Calculated properties

crystal & space group & case & method & remark & result \\
\hline
C$_2$Mo$_3$ & R-3c & interstitial H & r²SCAN & in a cell of 10 atoms & binding energy E$_b$ of one inserted H atom -0.15 eV; relaxation volume of one H interstitial 0.9 Å3 \\
CoMn$_3$Si$_4$ & R3 & interstitial H & r²SCAN & - & binding energy E$_b$ of one inserted H atom -0.63 eV; relaxation volume of one H interstitial 0.5 Å3; change in total magnetic moment of the cell on adding one H atom -1.48 μB; loss of net moment upon insertion of a single hydrogen atom 1.48 μB \\
MgSi$_{23}$ & Pm-3n & interstitial H & r²SCAN & - & binding energy E$_b$ of one inserted H atom -0.53 eV; relaxation volume of one H interstitial 2.8 Å3; change in total magnetic moment of the cell on adding one H atom 0.00 μB \\
ordered NiGe$_{0.25}$Si$_{0.75}$ & P2$_1$/m & interstitial H & r²SCAN & - & binding energy E$_b$ of one inserted H atom -0.95 eV; relaxation volume of one H interstitial 3.4 Å3; change in total magnetic moment of the cell on adding one H atom 0.00 μB \\